First-principles data

Compound	Case	Theory	Remark	Number of cleaved back bonds in the supercell
OH-covered m-ZrO2(001) with 7.5 nm⁻² bridge-bonded OH, after one-for-one Br-for-OH exchange of 5.6 OH nm⁻²	1.07 nm² slab cell	r²SCAN+rVV10	-	0
Si(100)-(2×1), with one Br on each dimer atom, after replacing 5.1 Br per nm² by F	1.18 nm² cell	r²SCAN+rVV10	-	0
initially bare ZrN(100), after replacing 1.2 N per nm² by O	0.84 nm² cell	r²SCAN+rVV10	-	0
AlN(10-10), with one F on each top Al and one H on each top N, after replacing 3.2 N per nm² by 3 F each	0.93 nm² cell	r²SCAN+rVV10	a rebuilt layer, which a real surface needn't reach	2
initially bare rutile SnO2(110), after replacing 3.1 O per nm² by S	1.29 nm² slab cell	r²SCAN+rVV10	sensitive to the slab's thickness	0